DFT results

We ran HSE06 on beta-cristobalite silicon dioxide in I-42d and found that its ΔH_f is -2.93 eV atom⁻¹. As measured, SiO2 (phase not stated) has a formation enthalpy of -910.9 kJ/mol (298.15 K, solid).

We ran r2SCAN+U on tetragonal SrCa3Cr4O8 in P4/mmm and found that its ΔH_f is -2.57 eV atom⁻¹.

When orthorhombic N3S4Cl in Cmcm is calculated with r2SCAN+rVV10, the ΔH_f is 0.33 eV atom⁻¹.

We ran r2SCAN+rVV10 on AlZr3N5 in P21/c and found that its ΔH_f is -1.79 eV atom⁻¹.

We ran r2SCAN+U+rVV10 on WSeF2 in Cmme and found that its ΔH_f is -1.67 eV atom⁻¹.

We ran r²SCAN on hexagonal Os6B5 in P6_3/mmc (no spin) and found that its ΔH_f is -0.23 eV atom⁻¹.

We ran r²SCAN on tetragonal LaNbO in P4/nmm and found that its ΔH_f is -1.97 eV atom⁻¹.

When tetragonal SrHgSb2O7 in P4_122 is calculated with HSE06, the ΔH_f is -1.61 eV atom⁻¹.

We ran r2SCAN+rVV10 on monoclinic Ag3RuCl6 in P2/m and found that its ΔH_f is -0.72 eV atom⁻¹.

We ran r²SCAN on tetragonal Y2Ge3N4 in P-42_1m and found that its ΔH_f is -0.78 eV atom⁻¹.

When tetragonal ZrWS5 in P4/n is calculated with r2SCAN+rVV10, the ΔH_f is -0.83 eV atom⁻¹.

When monoclinic CrHfTe4 in P2/m is calculated with r2SCAN+rVV10, the ΔH_f is -0.65 eV atom⁻¹.

We ran r²SCAN on orthorhombic MgVBe2 in Pmm2 and found that its ΔH_f is -0.01 eV atom⁻¹.

We ran r²SCAN on WMoN4 in Imm2 and found that its ΔH_f is -0.38 eV atom⁻¹.

When triclinic BaSr6Ga4HfTa4O24 in P1 is calculated with r²SCAN, the ΔH_f is -3.03 eV atom⁻¹.

We ran r²SCAN on cubic Mn3Al2B in P4_132 and found that its ΔH_f is -0.23 eV atom⁻¹.

When Ho4Ga2AlSi2 in C2/m is calculated with r²SCAN, the ΔH_f is -0.77 eV atom⁻¹.

We ran r²SCAN on monoclinic CaIn2O2 in Cm and found that its ΔH_f is -1.81 eV atom⁻¹.

When orthorhombic trihafnium tetranitride in Cmcm is calculated with r²SCAN, the ΔH_f is -1.85 eV atom⁻¹.

We ran r2SCAN+rVV10 on rhombohedral bismuth orthoborate in R-3c and found that its ΔH_f is -2.01 eV atom⁻¹.

We ran r²SCAN on orthorhombic TiGeNOF9 in P2_12_12_1 and found that its ΔH_f is -2.52 eV atom⁻¹.

When hexagonal ScWP2 in P6_3mc is calculated with r2SCAN+rVV10, the ΔH_f is -0.94 eV atom⁻¹.

When tetragonal copper(II) metaborate in P4_2/mcm is calculated with r2SCAN+U, the ΔH_f is -2.03 eV atom⁻¹.

When monoclinic MnInO(AsO4) in C2/c is calculated with r2SCAN+U+rVV10, the ΔH_f is -1.78 eV atom⁻¹.